Calculated properties

[r2SCAN meta-GGA] YCu2Al (P6_3/mmc, No. 194): second-order elastic constant C11 = 185 GPa, second-order elastic constant C12 = 70.1 GPa, second-order elastic constant C13 = 67.1 GPa, second-order elastic constant C33 = 88.3 GPa, second-order elastic constant C44 = 42.0 GPa